Computed values

crystal & space group & system & functional & remark & result & expt. \\
\hline
CuNa₅O₂Te & P4/mmm, tetragonal & - & DFT-r2SCAN & - & average volume per atom 20.3 Å³ per atom & - \\
Tl2HfZrS4Cl2 & Pm & - & r2SCAN+SOC & doubtful & hole effective mass m_h* harmonically averaged over directions 1.005 m_0 & - \\
GaLaSe₂ & P2₁, monoclinic & - & DFT-HSE06 & - & cell length a 4.144 Å; b-axis lattice constant 6.906 Å; cell parameter along the c axis 7.276 Å; crystal density 6.075 g/cm³; mean distance to the closest neighbouring atom 2.688 Å; conventional-cell β 105.8 deg & - \\
TiCa₂GeO₆ & Fm-3m, cubic & - & DFT (LDA) & - & average volume per atom 10.7 Å³ per atom & - \\
Sn₃NiSr & I4mm, tetragonal & - & DFT (LDA) & - & formation energy from the elements -0.52 eV atom⁻¹ & - \\
ScYRb₂Se₄ & P2/m, monoclinic & [001] axis strained uniaxially by -1.2% & evGW@r2SCAN & - & theoretical band gap E_g 3.84 eV & - \\
ordered In₀.₂₅Ga₀.₇₅P & Pmm2, orthorhombic & - & DFT-PBEsol & without LO-TO splitting & maximum zone-center phonon frequency (no LO-TO splitting) 376 cm⁻¹ & - \\
27R-SiC & R3m, rhombohedral & [1-100] axis strained uniaxially by +1.5% & DFT-HSE06 & - & lowest optical phonon frequency at Γ (imaginary shown as negative) 102.2 cm⁻¹ & - \\
chalcopyrite GaCuSe₂ & - & under uniaxial strain of +1.6% in the [100] direction, other dimensions fixed & DFT-r2SCAN & without LO-TO splitting & maximum zone-center phonon frequency (no LO-TO splitting) 239 cm⁻¹ & unstrained GaCuSe2 (chalcopyrite, I-42d): highest zone-centre phonon 273 cm⁻¹ (single crystal, E mode, Raman) \\
Al₃N₂P & P3m1, trigonal & - & DFT-HSE06 & without LO-TO splitting & maximum zone-center phonon frequency (no LO-TO splitting) 746 cm⁻¹ & - \\
ZnCdSSe & Cm & at 1.5 GPa & PET-OMat-S+D3(BJ) (machine-learned potential) & - & average volume per atom 23.3 Å³ per atom & - \\
Zn2Ga2Sn2BiSb5 & C2 & - & HSEsol+SOC & - & average volume per atom 30.4 Å³ per atom & - \\